DFT results

Within r²SCAN on HSE06 geometries, a complex of a missing oxygen atom and oxygen-site nitrogen in zircon-type hafnium orthosilicate (charge +2, spin 1/2, about Cs symmetry, nucleus: Hf with 6 O at 2.04 to 2.32 Å and 1 N at 2.20 Å, 2.2 Å from the atom with the most spin) (remark: the isotropic part lacks core polarization) is found to have a ¹⁷⁷Hf Fermi contact hyperfine interaction of -27.4 MHz and a ¹⁷⁷Hf anisotropic hyperfine parameter b (A∥ = a + 2b) of -1.48 MHz.